Simulation summary

- vanadium hafnium tantalum sulfide (VHfTaS6) (P3m1, no. 156), -2% uniaxial deformation along [1-100]: PBE+D3(BJ) lattice constant c 16.99 Å, density 5.995 g/cm³, mean distance to the nearest neighbour 2.439 Å, shortest distance from V to its first shell of neighbours 2.364 Å, longest distance from V to its first shell of neighbours 2.389 Å, mean transverse strain 0.359 %
- lithium indium vanadium oxide (LiInV2O7) (C2, no. 5): PBE+U energy of formation -2.31 eV per atom
- strontium chromate (SrCrO4) (I41/amd, no. 141): PBEsol static permittivity 7.5
- Y4Al4Ge3Si (Amm2), +3% biaxial strain in the (001) plane: PBE density of states within about 0.4 eV of the Fermi level 0.322 states/eV per atom